First-principles data

trigonal lithium niobate, Bi$_\text{Li}$ defect, substituted fraction x = 1/8 / DFT (r2SCAN) (remark: doubtful: the moment doesn't fit the electron count, so bands are partly filled on this k-mesh) / total spin magnetic moment of the cell: 0.741 μ_B / highest spin moment of any atom: 0.072 μ_B
Z phase (NbCrN), (110) surface, 10.6 Å slab / DFT (LDA) / DOS within ~0.2 eV of E$_{F}$: 0.488 states/eV per atom
HfPtS4 (P-3m1), neutral S-on-Pt antisite, 24-atom cell, from the pure elements / DFT (r2SCAN) (remark: doubtful: it includes the strain energy of another functional's geometry) / energy of formation: 3.16 eV
Y2CrMoCSi2 (Cm), (010) surface, 9.3 Å film / optPBE-vdW / work function φ: 4.01 eV
thortveitite (scandium disilicate), Se$_\text{Sc}$ defect, substituted fraction x = 1/8 / hybrid DFT (HSE06) (remark: doubtful) / computed max. energy gap near E$_{F}$: 2.159 eV
LaNi$_{6}$Si$_{4}$ (P$\bar{6}$m2), Bi$_\text{Si}$ defect (9-fold site), substituted fraction x = 1/12 / DFT (r2SCAN) / unit-cell edge length a: 6.676 Å / lattice constant c: 3.840 Å / average nearest-neighbor distance at the 9-coordinate dopant site: 2.597 Å / per-atom volume change ΔV/V$_{0}$: 3.746 %
Nb4MoS10 (R3m) / r2SCAN+D3(BJ) / DOS within ~0.4 eV of E$_{F}$: 0.566 states/eV per atom
CuGa$_{3}$Al$_{2}$O$_{8}$ (Imm2), N$_\text{O}$ defect (next to 2 Al and 2 Ga), substituted fraction x = 1/16 / DFT-PBEsol / total spin magnetic moment of the cell: 1 μ_B / highest spin moment of any atom: 0.364 μ_B
Ca3Ag3Ga (P-1) / hybrid DFT (HSE06) / DOS within ~0.4 eV of E$_{F}$: 0.479 states/eV per atom
ScRu2Ga2 (P4/mbm), (100) surface, 14.1 Å film / mBEEF / work function φ: 4.49 eV
In$_{2}$Sb$_{4}$Se$_{4}$Te$_{5}$, Ti$_\text{Sb}$ defect (site 2 of 4) in a sheet, substituted fraction x = 1/8 / WC (remark: doubtful) / work function φ: 4.44 eV
Zr$_{4}$GaSi (I422) / OFR2 / ΔH$_{f}$: -0.65 eV/atom
Fr$_{2}$AgBiCl$_{6}$ (Fm$\bar{3}$m) / revPBE0 / computed max. energy gap near E$_{F}$: 3.591 eV / computed electronic gap between occupied and empty levels: 3.591 eV
PtPdNi2Si2Ge2 (Pm) / LAK (remark: doubtful: it includes the strain energy of another functional's geometry) / ΔE$_{mix}$ vs. Pm PtPdNi$_{2}$Ge$_{4}$ and Pm PtPdNi$_{2}$Si$_{4}$: 13.91 meV/atom
(010) Ag$_{2}$CuZn$_{3}$ surface (Cmmm), 12.6 Å slab / hybrid DFT (HSE06) / work function φ: 4.56 eV
(001) Al$_{2}$Ge$_{2}$O$_{7}$ surface (C2/c), 13.7 Å slab / HSE06@PBE / computed minimum vertical band gap: 5.386 eV
Sc$_{3}$RuGa$_{3}$Ge$_{2}$ (P31m), Ga$_\text{Ge}^{×}$ defect, 54 atoms per supercell / DFT-PBEsol / DOS within ~0.4 eV of E$_{F}$: 0.350 states/eV per atom
SrPdNiGa5 (Imm2), (010) surface, 17.8 Å film / hybrid DFT (HSE06) (remark: doubtful: it includes the strain energy of another functional's geometry) / surface formation energy: 1.12 J m⁻²
ordered Ge$_{0.375}$Sn$_{0.375}$Si$_{0.25}$ (Cm) / PBEsol+D3(BJ) (remark: doubtful: it includes the strain energy of another functional's geometry) / ΔH$_{f}$: 0.06 eV/atom
(100) Sr$_{2}$ScO$_{3}$Cl surface (P4/nmm), 8.1 Å slab / DFT-PBEsol / ionization potential: 4.98 eV
Ca$_{2}$ZnSn (P4/mmm) / hybrid DFT (HSE06) / DOS within ~0.4 eV of E$_{F}$: 0.344 states/eV per atom
MnGaGe (P4/nmm) / SOGGA11 / DOS within ~0.4 eV of E$_{F}$: 0.664 states/eV per atom / spin polarisation near the Fermi level: -15.90 % / highest spin moment of any atom: 2.142 μ_B; vs lab value: ordered moment = 1.66 μB (Cu2Sb type, for Mn, M(I) site)
Mn$_{2}$Zn$_{5}$, film with its surfaces parallel to the (001) planes, t$_{film}$ ≈ 10 Å, surface ∥ parent {11-23}_hex, Fe replacing the outermost Mn / hybrid DFT (HSE06) (remark: doubtful) / work function φ: 3.89 eV
MoCl$_{3}$Br (Immm) / r2SCAN+rVV10 / ΔH$_{f}$: -1.08 eV/atom
AlB2-type scandium diboride (P6/mmm) / DFT (r2SCAN) / unit-cell edge length a: 3.142 Å / lattice constant c: 3.527 Å / density ρ: 3.666 g/cm^3 / average nearest-neighbor distance: 2.053 Å / shortest interatomic distance d$_{min}$: 1.814 Å; vs lab value: a = 3.146, c = 3.517 Å (AlB2 type), density = 3.642 g/cm³ (AlB2 type)
(110) MgMnAu$_{2}$ surface (P4/mmm), 4.5 Å slab / PBEsol+SOC (remark: doubtful) / DOS within ~0.2 eV of E$_{F}$: 0.489 states/eV per atom
InGaAs2 (R3), neutral As interstitial, 32-atom cell, from the pure elements / r2SCAN+rVV10 / energy of formation: 2.37 eV
CsRbAg$_{2}$ZrTe$_{4}$ (P2) / hybrid DFT (HSE06) / computed max. energy gap near E$_{F}$: 2.100 eV / computed electronic gap between occupied and empty levels: 2.100 eV
VCrMoMn$_{3}$ (I4/mmm) / SevenNet-l3i5 (machine-learned potential) / ΔH$_{f}$: -0.17 eV/atom
ScMn$_{2}$Al$_{5}$ (I4/mmm), V$_\text{Sc}^{×}$ defect, pure-element reservoirs, 32-atom supercell / DFT (r2SCAN) / energy of formation: 2.74 eV
ErSF (P4/nmm), (100) surface, 3.7 Å film / DFT (r2SCAN) (remark: not the ground state) / EA: 5.24 eV
ordered Ba$_{0.25}$Ca$_{0.75}$O (Pm$\bar{3}$m) / SevenNet-0 (machine-learned potential) / ΔH$_{f}$: -2.70 eV/atom